compound & space group & case & functional & result \\
\hline
rock-salt tin telluride & Fm$\bar{3}$m & neutral Te monovacancy, 32-atom host supercell, Te-rich regime & PET-OMat-S (machine-learned potential) & E$_{f}$ 1.8 eV \\
HfSc3N4 & Pm-3m & - & r2SCAN & cell volume per atom 11 Å^3/atom \\